DFT (PBEsol) gives Ta2Pt9Ni (space group No. 123) a volume of 15.0 Å³/atom.
DFT (PBEsol) gives KLuTe2 (space group P63/mmc) a bulk modulus of 31 GPa.
r2SCAN+rVV10 gives SrAg2C2O6 (space group No. 147) (remark: doubtful) a hole mass (harmonic mean over directions) of 2.543 m_e.
r2SCAN meta-GGA gives ScPd6Pb2 (space group No. 189) a bulk modulus of 120 GPa.